Computed values

We ran r2SCAN+rVV10 on monoclinic Rb₂Ac₂USe₆ (space group C2/m, monoclinic) and found that its 5f-projected electron count per U site in the occupied bands is 2.9, its U 5f-band center vs. VBM (occupied states) is -0.57 eV, its 4p-projected electron count per Se site in the occupied bands is 4.7 and its Se 4p-band center vs. VBM (occupied states) is -1.98 eV. We ran r2SCAN+rVV10 on Cs<sub>3</sub>TlMg<sub>2</sub>I<sub>8</sub> (space group P-3m1) and found that its 5p-projected electron count per Cs site in the occupied bands is 6.0, its Cs 5p-band center vs. VBM (occupied states) is -7.59 eV, its 6s-projected electron count per Tl site in the occupied bands is 2.0, its Tl 6s-band center vs. VBM (occupied states) is -3.64 eV, its 6p-projected electron count per Tl site in the occupied bands is 1.0 and its 5p-projected electron count per I site in the occupied bands is 5.6. We ran r2SCAN on Y<sub>3</sub>Ag<sub>4</sub>Sn<sub>4</sub> (space group Immm) and found that its 4d-projected electron count per Y site in the occupied bands is 2.1, its barycentre of the filled part of the Y 4d band referenced to the Fermi energy is -2.20 eV, its 4d-projected electron count per Ag site in the occupied bands is 9.8, its barycentre of the filled part of the Ag 4d band referenced to the Fermi energy is -5.37 eV, its 5s-projected electron count per Sn site in the occupied bands is 1.4 and its barycentre of the filled part of the Sn 5s band referenced to the Fermi energy is -7.90 eV. When LiPaCl<sub>6</sub> (space group C2/m) is calculated with r2SCAN+rVV10, the 6d-projected electron count per Pa site in the occupied bands is 2.5, the 5f-projected electron count per Pa site in the occupied bands is 1.6, the Pa 5f-band center vs. VBM (occupied states) is -1.05 eV, the 3p-projected electron count per Cl site in the occupied bands is 5.3 and the Cl 3p-band center vs. VBM (occupied states) is -1.31 eV. We ran r2SCAN on LaRhGe<sub>2</sub>Si (space group I4mm) and found that its 4s-projected electron count per Ge site in the occupied bands is 1.4, its barycentre of the filled part of the Ge 4s band referenced to the Fermi energy is -8.68 eV, its 4p-projected electron count per Ge site in the occupied bands is 2.6, its barycentre of the filled part of the Ge 4p band referenced to the Fermi energy is -3.58 eV, its 3p-projected electron count per Si site in the occupied bands is 2.6 and its barycentre of the filled part of the Si 3p band referenced to the Fermi energy is -3.44 eV. We ran r2SCAN+rVV10 on C13H11BrN2O3S (space group P21) and found that its 2p-projected electron count per C site in the occupied bands is 2.7, its C 2p-band center vs. VBM (occupied states) is -5.17 eV, its 1s-projected electron count per H site in the occupied bands is 0.6, its H 1s-band center vs. VBM (occupied states) is -6.56 eV, its 2p-projected electron count per O site in the occupied bands is 4.8 and its O 2p-band center vs. VBM (occupied states) is -4.10 eV. When SrHgBr<sub>4</sub> (space group I4<sub>1</sub>/a) is calculated with r2SCAN+rVV10, the 5d-projected electron count per Hg site in the occupied bands is 10, the Hg 5d-band center vs. VBM (occupied states) is -5.35 eV, the 4p-projected electron count per Br site in the occupied bands is 5.7 and the Br 4p-band center vs. VBM (occupied states) is -1.21 eV. We ran r2SCAN on Ni<sub>8</sub>In<sub>2</sub>Bi (space group P4/mmm) and found that its 3d-projected electron count per Ni site in the occupied bands is 8.9, its barycentre of the filled part of the Ni 3d band referenced to the Fermi energy is -1.69 eV, its 5s-projected electron count per In site in the occupied bands is 1.3, its barycentre of the filled part of the In 5s band referenced to the Fermi energy is -6.83 eV, its 5p-projected electron count per In site in the occupied bands is 2.5 and its barycentre of the filled part of the In 5p band referenced to the Fermi energy is -4.02 eV. When PtAu<sub>3</sub>Sn<sub>6</sub> (space group P2<sub>1</sub>/c) is calculated with r2SCAN, the 5d-projected electron count per Pt site in the occupied bands is 9.0, the barycentre of the filled part of the Pt 5d band referenced to the Fermi energy is -3.89 eV, the 5d-projected electron count per Au site in the occupied bands is 9.6, the barycentre of the filled part of the Au 5d band referenced to the Fermi energy is -5.17 eV, the 5s-projected electron count per Sn site in the occupied bands is 1.6 and the barycentre of the filled part of the Sn 5s band referenced to the Fermi energy is -7.13 eV. We ran r2SCAN on TaVRu<sub>2</sub> (space group P4/mmm) and found that its 5d-projected electron count per Ta site in the occupied bands is 3.9, its barycentre of the filled part of the Ta 5d band referenced to the Fermi energy is -2.65 eV, its 3d-projected electron count per V site in the occupied bands is 3.8, its barycentre of the filled part of the V 3d band referenced to the Fermi energy is -2.94 eV, its 4d-projected electron count per Ru site in the occupied bands is 7.3 and its barycentre of the filled part of the Ru 4d band referenced to the Fermi energy is -3.17 eV. We ran r2SCAN on ScHfZn<sub>3</sub> (space group Cmcm) and found that its 3d-projected electron count per Sc site in the occupied bands is 2.2, its barycentre of the filled part of the Sc 3d band referenced to the Fermi energy is -1.62 eV, its 5d-projected electron count per Hf site in the occupied bands is 3.4, its barycentre of the filled part of the Hf 5d band referenced to the Fermi energy is -1.67 eV, its 3d-projected electron count per Zn site in the occupied bands is 9.9 and its barycentre of the filled part of the Zn 3d band referenced to the Fermi energy is -7.30 eV. When Li<sub>2</sub>Sc<sub>2</sub>Au<sub>2</sub>InAl (space group P-4m2) is calculated with r2SCAN, the 5p-projected electron count per In site in the occupied bands is 3.0, the In 5p-band center vs. VBM (occupied states) is -2.49 eV, the 3p-projected electron count per Al site in the occupied bands is 2.9 and the Al 3p-band center vs. VBM (occupied states) is -2.60 eV.